First-principles data

CsCl-type TiCo(110) | r2SCAN | ΔE_H* (r2SCAN) -0.93 eV | ΔE_O* (r2SCAN) -2.70 eV | difference in adsorption energies (H minus O) at the r²SCAN level 1.78 eV
PdSbAs(100) in P2_13, cubic | r2SCAN | ΔE_H* (r2SCAN) 0.063 eV | r²SCAN adsorption energy of CO -0.44 eV | ΔE(H*) − ΔE(CO*) computed with r2SCAN 0.50 eV